Calculated properties

monolayer AlS (GaSe type) on monolayer HfS2, parallel-stacked, AbC AbbA, bottom-up stacking notation, uppercase anions, strained into a commensurate 1×1 cell by HSE06 on r²SCAN+rVV10 geometries (remark: not checked against measurements) → calculated bandgap 1.67 eV
InGaZnO4 in the amorphous state, O atom (bonded to 1 In, 2 Ga and 1 Zn; 2.58 Å from the defect) at an O vacancy with one H 2.6 Å away (charge -1; as H on metal; the missing O was bonded to 1 In, 1 Ga and 1 Zn; the metals nearest to the vacant site are In at 1.5 Å, Ga at 1.6 Å, Ga at 2.6 Å, Ga at 3.5 Å and Ga at 3.6 Å) by LAK on r²SCAN geometries (remark: such values missed their lab check; a learned potential made the glass; the structure isn't a minimum in HSE06; metals trap two of the electrons, and in HSE06 such forms are almost never as stable as charge +1) → ¹⁷O quadrupole coupling C_Q (eQV_zz/h) 2.57 MHz
O-vacancy defect near the HfO2(100) (orthorhombic)/Al2O3 (amorphous) interface, 3-coordinated site (all Al) in amorphous Al2O3, 3.9 Å away from interface 2 by HSE06 (remark: one site in one model; a metastable level; a nearby site is lower; a lower state of another sort isn't counted; includes a wider rearrangement of the stack; not converged with the cell's size; a lower structure may be missing; this method missed its lab check; includes rebonding) → Franck–Condon level for the +1 → +2 charge change, measured up from the VBM of orthorhombic HfO2 1.99 eV, Franck-Condon relaxation energy in charge state +2 after the vertical transition from +1 2.74 eV, ΔQ (+2/+1) 14.7 amu^½ Å
Ga-Zn-O in the amorphous phase (Ga:Zn at. ratio 5:1), O atom (bonded to 3 Ga at 1.89 to 1.97 Å), quenched sample no. 4, free of defects by r²SCAN (remark: such values missed their lab check; a learned potential made the glass; the sign means little, as η is near 1) → ¹⁷O quadrupole coupling C_Q (eQV_zz/h) -4.35 MHz, EFG tensor asymmetry 0.98
CH3NH2(ads) → CH3NH(ads) + H(ads) on Al/Cu-terminated θ-CuAl2(101) by harmonic transition-state theory on r²SCAN+rVV10//rev-vdW-DF2 (remark: the same calculation in rev-vdW-DF2 missed its lab check on barriers) → log10 of the rate constant of the forward reaction in s⁻¹ at 200 °C 3.2, log10 of the rate constant of the forward reaction in s⁻¹ at 300 °C 4.9, log10 of the rate constant of the forward reaction in s⁻¹ at 400 °C 6.1, 300 °C reverse rate constant per site at unit coverages, log10(k/s⁻¹) 0.4, base-10 logarithm of the reactive sticking coefficient at 300 °C -1.4
dicobalt hexacarbonyl tert-butylacetylene adsorbed on hydroxylated hexagonal La2O3(0001), with 10.0 OH per nm², 0.83 intact molecules per nm² by rev-vdW-DF2//r²SCAN+rVV10 (remark: not checked against measurements; one of several forms of this termination; the surface is metastable, as it has a lower form; a bond of the surface opens) → adsorbate binding energy Eb (more negative = stronger binding) -1.44 eV
H2O* dissociation to OH* + H* on (CH3)3CN/Mo(110) with 2.9 (CH3)3CN species/nm², lateral cell area: 1.75 nm² by optB88-vdW//rev-vdW-DF2 (remark: the same calculation in rev-vdW-DF2 missed its lab check on clean surfaces' barriers; any barrier to entering the layer is left out) → energy of the activated complex relative to the reactant in the gas phase -0.19 eV
pristine InAs(110) surface, etch step (*AsH)(*Cl)InCl2 → the surface without it + InCl3(g) (InCl3 leaving; once the site has reacted with 3 HCl), A = 1.57 nm² per surface cell by ωB97M-V//r²SCAN+rVV10 (remark: not checked against measurements; it's only for a move to another site; the saddle may be that of another motion) → barrier height 0.77 eV, ETS − E_products(ads) 0.77 eV, overall activation barrier including product desorption (maximum energy increase from any state to a subsequent one) 1.88 eV